compound; symmetry; method; DOS near E_F (about ±0.2 eV) [states/eV per atom]; mean Fermi speed [10⁵ m/s]
Ge2Si; Fm-3m; DFT-PBE; 0.525; 11.10